Computed values

Within r²SCAN, an O atom (bonded to 3 In and 1 Zn; 3.03 Å from the defect) at interstitial H (charge -1; as a hydroxyl; nearest metals In at 2.3 Å, Zn at 2.5 Å, In at 2.6 Å, Zn at 2.8 Å and In at 2.9 Å) in amorphous indium gallium zinc oxide with an atomic ratio of In:Ga:Zn = 4:2:3 (remark: not checked against measurements; a learned potential made the glass; metals trap two of the electrons, and in HSE06 such forms are almost never as stable as charge +1; includes a lasting rearrangement of the glass; without the cell's charged background, about 0.2 eV higher per unit of positive charge; with the core hole its sign may differ) is found to have a ΔE_B(O 1s, initial state) with respect to the pristine-film O average of 0.11 eV and an O 1s binding energy shift in the initial-state approximation, relative to the same atom without the defect of 0.08 eV.
Tricarbonyl(1,3-cyclohexadiene)ruthenium adsorbed on a full inhibitor layer of acetic acid (bound by AcOH + OH* → C2H3O2* + H2O; 0.7 per nm²) on methylated amorphous SiO2 (a model of SiOCH), with 2.8 Si-CH3 and 1.4 OH per nm² (1.45 nm² cell) was studied in transition-state theory on optB88-vdW//r2SCAN+rVV10 (remark: not checked against measurements; one patch of a glass that a learned potential made; the slab may have a lower form; with estimated vibrations), where its log10 k_des (k_des in s⁻¹) for desorption of the intact molecule at 150 °C equals 10.2, its log10 k_des (k_des in s⁻¹) for desorption of the intact molecule at 250 °C equals 11.7 and its log10 k_des (k_des in s⁻¹) for desorption of the intact molecule at 350 °C equals 12.7.
A hydroxyl's O at interstitial H (charge +1) in low-density a-InGaZnO4 (ρ = 5.24 g/cm³) was studied in LAK with a full core hole on r2SCAN geometries (remark: such values missed their lab check; a learned potential made the glass; some sites aren't minima in HSE06; some sites include a lasting rearrangement of the glass), where its mean E_onset at the O K edge (3 sites bonded to 1 In + 1 Ga, threshold 0.25 Mb, broadening 1 eV, calibrated to expt. ZnO peak) equals 533.32 eV, its mean E_onset at the O K edge (3 sites bonded to 1 In + 2 Zn, threshold 0.25 Mb, broadening 1 eV, calibrated to expt. ZnO peak) equals 533.39 eV, its center of gravity of the O K-edge absorption from 528 to 548 eV (mean of 16 sites, 1 eV broadening, energy scale calibrated to the measured ZnO peak) equals 539.24 eV, its lowest O K-edge XAS centroid among 16 sites (528–548 eV window, 1 eV broadening, aligned to the experimental peak of ZnO) equals 538.86 eV, its spectral centre of mass of the O K-edge absorption (528 to 548 eV, 1 eV smearing, calibrated using the measured peak of ZnO, maximum among 16 sites) equals 539.74 eV and its dispersion (1 s.d.) of oxygen K-edge X-ray absorption centroids across 16 sites equals 0.26 eV.
a 4-layer stack of InSe in AbbA BaaB AbbA BaaB stacking (stacking order: bottom → top, anions: uppercase) was studied in optB86b-vdW (remark: not checked against measurements), where its unit-cell parameter frozen at the single-layer value equals 4.022 Å, its areal binding energy per interlayer interface equals 18.50 meV Å⁻², its electrostatic potential jump from the vacuum below to the vacuum above equals 0.0 mV and its 2D polarization P_z (+z upward, normal to the layers) equals 0.000 pC/m.
An Al atom (in C4H13AlN; bonded to 2 H and N, and to 3 Cu of the surface) of reacted AlH3(NEtMe2) (split into C4H13AlN (on Cu) and H (on Cu)) on bare Cu(111) (coverage 1.14 per nm²) was studied in PBEsol ΔSCF on r2SCAN+rVV10 geometries (remark: its lab check passed, but had no case like this; its calibration, in a metal, may not carry over; other products may be lower), where its Al 2p3/2 core-electron binding energy (CEBE) from E_F on a scale anchored to one measured line equals 72.96 eV.
An O atom (in HOZn; bonded to H and Zn, and to Zn of the surface; accepting an H bond from O) of the adsorbed product of the step O-ZnEt* + H2O → O-Zn(OH)* + C2H6 (earlier: ZnEt2 binds at O-H and loses Et as C2H6) on hydroxylated wurtzite ZnO(0001), with 5.6 bridging OH per nm² (coverage 0.92 per nm²) was studied in PBEsol ΔSCF on r2SCAN+rVV10 geometries (remark: its lab check passed, but had no case like this; the slab has an unscreened polarization field; the slab's own field lowers the top's lines by roughly 0.2 eV against the substrate's; the product may have lower forms), where its O 1s core-level binding energy (CLBE, from the surface's pre-adsorption vacuum level, aligned to one measured peak) equals 534.66 eV and its E_B(O 1s) − E_B(substrate O 1s) equals 1.14 eV.
gaseous CoH2(CO)3 was studied in ωB97X-D3(BJ) (remark: a species has a lower, rearranged form), where its μ equals 0.01 D.
Within r2SCAN+rVV10, HfO2, polar orthorhombic phase (Pca21) ((001) orientation, 0% biaxial strain, uniform P reversal, +P → tetragonal → -P) is found to have a mean anion displacement relative to the cations of 0.573 Å and an effective anion charge averaged over the switching path of -1.95 e.
Within ωB97M-V//ωB97X-D3(BJ), the gas-phase dissociation Zn(OH)(iPr-amd)⁻ → Zn(iPr-amd) + OH⁻ (iPr-amd: N,N'-diisopropylacetamidinato) (remark: not checked against measurements; the ion is at best metastable; a dipole-bound anion wouldn't show in this basis) is found to have a reaction energy for dissociation at 0 K of 2.35 eV.
Within transition-state theory on r2SCAN+rVV10, the reaction N-H* + PCl3 → N-PCl2* + HCl on amorphous Si2N2O (1.7 NH2/nm², 3.4 OH/nm², 3.4 NH/nm²) (lateral cell area 1.18 nm², under 10 Pa of gas) (remark: not checked against measurements; its edge-sharing tetrahedra may be unusually reactive; one patch of a glass that a learned potential made; the adsorbed by-product has given its proton to another atom; the slab has a lower form) is found to have an Arrhenius activation energy of the gaseous product's desorption step, 250 °C of 0.61 eV, a base-10 logarithm of the Arrhenius A factor for release of the gaseous product from the surface, in s⁻¹, at 250 °C of 16.5 and a log10 of the rate coefficient for desorption of the gaseous product in s⁻¹ at 250 °C of 10.6.
Within r2SCAN+rVV10, ferroelectric orthorhombic (Pca2_1) ZrO2 with 6.25% uncompensated oxygen vacancies (per O site) (Zr32O60 supercell, zero stress) (remark: not checked against measurements) is found to have a unit-cell parameter a of 5.268 Å, a lattice constant b of 5.065 Å and a cell length c of 5.039 Å.
Within DD-PBE0 on HSE06 geometries, a vanadium substitutional in elemental silicon-I (charge -1, spin 1, about Td symmetry, nucleus: Si with 4 Si at 2.35 to 2.36 Å, 5.95 Å from the atom with the most spin, mean of 12 alike) (remark: the isotropic part lacks core polarization) is found to have an A_iso(²⁹Si) of 1.65 MHz and a b(²⁹Si) (A∥ = a + 2b) of 0.12 MHz.
the reaction Ru(CH3)Cp(CO)2* + O* → Ru(cyclo[CCHCHCHCH])(CH3)(CO)2* + OH* on Ru(0001) was studied in rev-vdW-DF2 (remark: this method puts whole depositions too far uphill), where its reaction energy with each species adsorbed separately equals -0.75 eV.
Within r2SCAN + T-matrix and Boltzmann transport, interstitial Zn in β-Si3N4 in P63/m (charge +2, no free-carrier scattering, 1e20 defects/cm³, 300 K, relaxation-time approximation) (remark: this method missed its lab check on dopants that give free carriers; the defect's scattering is probably a little low; this method makes the pure crystal's conductivity far too high; rough, as an atom is too loosely held to be harmonic) is found to have an upper cutoff frequency for 50% of the cumulative phonon thermal conductivity of 4.9 THz and a phonon MFP at 50% thermal conductivity accumulation of 160 nm.
Interstitial W in rutile SnO2 in P42/mnm was studied in r²SCAN (remark: the guest may have taken a host atom's site), where its distance between W and its nearest neighbor O in the +6 charge state equals 1.78 Å.
Silicon atoms randomly occupying palladium lattice sites in palladium monosilicide in Pnma, #62 (12% of Pd sites, equivalent to 6.2 per 100 total lattice sites) was studied in GGA-PBEsol (remark: a cell changed shape, which a film might not allow), where its N(E_F) equals 0.33 states/(eV atom).